According to r²SCAN with semicore states, an O atom (bonded to 2 In and 2 Zn at 1.91 to 2.15 Å) in amorphous InGaZnO4 of low density (4.75 g/cm³) (defect-free, quenched sample 1) (remark: such values missed their lab check; a learned potential made the glass) has a ¹⁷O quadrupolar coupling constant C_Q of 1.18 MHz.